{"formula": "AgLa4Se2S", "sg": "P2/m, #10", "xc": "r²SCAN+rVV10", "Se 4p orbital occupancy per atom": 4.4, "occupied Se 4p band centre relative to EF [eV]": -4.21, "S 3p orbital occupancy per atom": 4.5, "occupied S 3p band centre relative to EF [eV]": -4.36}
{"formula": "RhNpO4", "sg": "I41md", "xc": "r²SCAN+U", "Rh 4d orbital occupancy per atom": 7.2, "barycentre of the filled part of the Rh 4d band referenced to the valence band edge Ev [eV]": -2.42, "Np 6d orbital occupancy per atom": 1.5, "barycentre of the filled part of the Np 6d band referenced to the valence band edge Ev [eV]": -4.75, "Np 5f orbital occupancy per atom": 3.7, "barycentre of the filled part of the Np 5f band referenced to the valence band edge Ev [eV]": -1.65}
{"formula": "CuSr2N", "sg": "Cmcm, #63", "xc": "r2SCAN", "Cu 3d orbital occupancy per atom": 9.9, "occupied Cu 3d band centre relative to EF [eV]": -2.39, "N 2p orbital occupancy per atom": 4.8, "occupied N 2p band centre relative to EF [eV]": -1.18}
{"formula": "Eu3CeO6", "sg": "R-3, #148", "xc": "r2SCAN", "Ce 5d orbital occupancy per atom": 1.4, "occupied Ce 5d band centre relative to EF [eV]": -4.06, "Ce 4f orbital occupancy per atom": 0.9, "occupied Ce 4f band centre relative to EF [eV]": -2.70, "Eu 5d orbital occupancy per atom": 1.1, "occupied Eu 5d band centre relative to EF [eV]": -3.61}
{"formula": "C10H6N4O4", "sg": "P2_1/c, #14", "xc": "r²SCAN+rVV10", "N 2p orbital occupancy per atom": 2.7, "barycentre of the filled part of the N 2p band referenced to the valence band edge Ev [eV]": -4.71}
{"formula": "Mn3Ni3Te2O16", "sg": "Cm, #8", "xc": "r²SCAN+U", "Ni 3d orbital occupancy per atom": 8.1, "barycentre of the filled part of the Ni 3d band referenced to the valence band edge Ev [eV]": -3.55, "Mn 3d orbital occupancy per atom": 4.8, "barycentre of the filled part of the Mn 3d band referenced to the valence band edge Ev [eV]": -4.61, "Te 5s orbital occupancy per atom": 0.7, "barycentre of the filled part of the Te 5s band referenced to the valence band edge Ev [eV]": -10.74}
{"formula": "Y3Fe2Co7", "sg": "R-3m", "xc": "r2SCAN", "Y 4d orbital occupancy per atom": 2.4, "occupied Y 4d band centre relative to EF [eV]": -2.51, "Fe 3d orbital occupancy per atom": 6.7, "occupied Fe 3d band centre relative to EF [eV]": -3.03, "Co 3d orbital occupancy per atom": 7.8, "occupied Co 3d band centre relative to EF [eV]": -2.47}
{"formula": "ZnPt3Sc4", "sg": "R-3m, #166", "xc": "r2SCAN", "Sc 3d orbital occupancy per atom": 1.9, "occupied Sc 3d band centre relative to EF [eV]": -2.71, "Pt 5d orbital occupancy per atom": 9.0, "occupied Pt 5d band centre relative to EF [eV]": -3.84, "Zn 3d orbital occupancy per atom": 9.9, "occupied Zn 3d band centre relative to EF [eV]": -7.53}
{"formula": "Fe3NiAs8", "sg": "P2/m", "xc": "r2SCAN", "Fe 3d orbital occupancy per atom": 7.0, "occupied Fe 3d band centre relative to EF [eV]": -1.89, "Ni 3d orbital occupancy per atom": 8.8, "occupied Ni 3d band centre relative to EF [eV]": -2.73, "As 4s orbital occupancy per atom": 1.7, "occupied As 4s band centre relative to EF [eV]": -11.15}
{"formula": "La4V5Si4O22", "sg": "P-1", "xc": "r²SCAN+U", "La 5d orbital occupancy per atom": 1.1, "barycentre of the filled part of the La 5d band referenced to the valence band edge Ev [eV]": -5.18, "La 4f orbital occupancy per atom": 0.2, "barycentre of the filled part of the La 4f band referenced to the valence band edge Ev [eV]": -4.14, "V 3d orbital occupancy per atom": 3.1, "barycentre of the filled part of the V 3d band referenced to the valence band edge Ev [eV]": -2.99}
{"formula": "Pu3PaTl3Se8", "sg": "R-3m, #166", "xc": "r²SCAN+rVV10", "Pu 6d orbital occupancy per atom": 2.0, "Pu 5f orbital occupancy per atom": 5.3, "barycentre of the filled part of the Pu 5f band referenced to the valence band edge Ev [eV]": -1.15, "Se 4p orbital occupancy per atom": 4.4, "barycentre of the filled part of the Se 4p band referenced to the valence band edge Ev [eV]": -3.05}
{"formula": "Fe2ZrCaSi2C", "sg": "Cm, #8", "xc": "r2SCAN", "C 2p orbital occupancy per atom": 3.4, "occupied C 2p band centre relative to EF [eV]": -3.87}